Simulation summary

r²SCAN+rVV10 run on CuZn2AlTe4 in I-42m finished: volume = 27.6 A^3/atom